Computed values

When the reaction Ru(tmm)(CO)3 → Ru(tmm)(CO)2* + CO* (with further changes of bonds; Ru(tmm)(CO)3 = tricarbonyl(trimethylenemethane)ruthenium) on clean (001) surface of C54-type TiSi2 (simulation cell cross-section 1.57 nm²) is calculated with r²SCAN+rVV10 (remark: other bonds change too; the slab has a lower form), the d_TS(Ru–C) of the bond cleaved in the reaction is 2.30 angstrom and the lower limit on the imaginary-mode wavenumber at the TS is 131 cm⁻¹.